Computed values

Within SCAN, Si2C3 (Imm2, no. 44) is found to have an electronic density of states near the Fermi level (within about 0.2 eV) of 0.124 states/eV per atom. Within r2SCAN+rVV10, Bi2FeAlO6 (P4/mmm, no. 123) is found to have an electronic density of states near the Fermi level (within about 0.2 eV) of 0.027 states/eV per atom, a spin polarization around the Fermi energy of 73.49 % and a maximum site-projected spin moment of 4.143 μB.